Simulation summary

| crystal | system | theory | remark | result |
|---|---|---|---|---|
| F-43m GaAs host with magnesium incorporated at 3.12% of the gallium lattice positions (6.9×10²⁰ cm⁻³) | periodic charge-neutral doping, pristine r2SCAN lattice constants, SOC not included | r2SCAN | not checked against measurements | number of free holes per dopant 1 |
| clean Mo(100) surface after uptake of 1.3 Cl atoms/nm² | reaction Cl(g) → Cl(surface), 0.79 nm² supercell | rev-vdW-DF2//r2SCAN+rVV10 | r2SCAN+rVV10 missed its lab check; a rebuilt layer, which a real surface needn't reach; r2SCAN+rVV10's magnetism here may be an artefact | mean reaction energy (from zero up to this coverage) -4.57 eV |